Computed values

According to r²SCAN, orthorhombic LaTiO3 (Pnma) has a density of 6.27 g/cm³, an energy above competing phases of -18 meV/atom, a cohesive energy of 6.95 eV/atom and a states at Fermi level of 0.09 per eV per atom. According to r²SCAN, Cd2InSbTe2 (Imm2) has a net moment of 0.00 μB per atom. According to r2SCAN+U, a (102) slab of tetragonal FeCuErSrO5 (P4mm, No. 99) has a surface energy of 1.10 J/m². According to r²SCAN, a (031) slab of orthorhombic NiCo3Cr6Si2C2 (Ima2, No. 46) has a surface energy of 2.75 J/m². According to r2SCAN+U, monoclinic potassium manganese iron oxide (KMnFe4O8) (P2_1/c, No. 14) has an energy of formation of -1.73 eV per atom. At the r²SCAN level, monoclinic IrNiMnScY (C2, No. 5) shows a largest atomic moment of 3.77 μB, a magnetisation of 0.00 T, a size of the spin polarisation at Fermi level of 0.00 % and a lead of parallel spins over the best other order of -33 meV per magnetic atom. According to r2SCAN+U, C-type FeP3O9 has a calculated band gap of 3.10 eV. At the r²SCAN level, orthorhombic intermetallic Co2NiPt (Ama2, No. 40) shows an energy of formation of -0.10 eV per atom. According to r²SCAN, tetragonal intermetallic Mn6Fe (I4/mmm, No. 139) has a largest atomic moment of 3.87 μB, a magnetisation of 0.00 T and a size of the spin polarisation at Fermi level of 0.00 %. According to r²SCAN, tetragonal intermetallic HfFeCo2 (P4/mmm, No. 123) has an energy of formation of -0.16 eV per atom. According to r²SCAN, Cu3GaO6 (R3) has a net moment of 0.20 μB per atom. At the r2SCAN+rVV10 level, monoclinic ZnSr2SiS5 (P2_1/c, No. 14) shows a volume of 23.5 Å³ per atom. According to r²SCAN, GdIrO3 (Pnma) has a density of 11.28 g/cm³, an energy above competing phases of 99 meV/atom and a cohesive energy of 6.15 eV/atom. At the PBEsol+DMFT at 600 K with a fixed double counting level, cubic magnesium titanium selenide (MgTi2Se4) (Fd-3m, No. 227) (double counting: fixed, bands: pbesol, kelvin: 600) shows a magnetic ions' share of the states at the poorer edge of the gap by DMFT, taken as 0 if there is no gap or a wide band sets it of 0.00 %. According to r2SCAN+rVV10, FeSi3P5 (P63/mmc) has a net moment of 0.00 μB per atom. At the r²SCAN level, AlMo3N5 (C2221) shows a net moment of 0.00 μB per atom.